Calculated properties

HSE06 run on Li2Ge2AsP (Pm) (remark: doubtful: the cell and its end members may not have kept one structure) finished: formation energy referenced to the R3m phases of LiGeP and LiGeAs = 4.218 meV/atom